Formula, Method, Remark, Result
gas-phase reaction BH2(OEt) → BH3 + MeCHO, r2SCAN-D4//PBE0-D3(BJ), not checked against measurements; the saddle lies below the separated products, one-step activation enthalpy at 298 K 188.9 kJ mol⁻¹
gas-phase reaction TaCl4(O2CH) → TaHCl4 + CO2, ωB97M-V//PBE0-D3(BJ), not checked against measurements, one-step activation enthalpy at 298 K 146.5 kJ mol⁻¹; Gibbs activation energy of the one-step reaction at 298 K and 1 bar 145 kJ mol⁻¹; Gibbs activation energy of the one-step reaction at 500 K and 1 bar 144 kJ mol⁻¹; Gibbs activation energy of the one-step reaction at 700 K and 1 bar 144 kJ mol⁻¹